Q: What does r2SCAN give for an O atom (bonded to 4 Zn at 1.96 to 2.00 Å) in amorphous InGaZnO4 (defect-free, quenched sample 8) (remark: such values missed their lab check; a learned potential made the glass)?
A: The C_Q (e²qQ/h) of ¹⁷O is 1.60 MHz and the electric field gradient asymmetry parameter is 0.72.